Calculated properties

According to DFT-PBEsol, orthorhombic NiCu3V4 in Fmm2 (remark: doubtful: the cell and its end members may not have kept one structure) has an enthalpy of mixing ΔH_mix from the Pmma end members VNi and VCu of 7.703 meV/atom.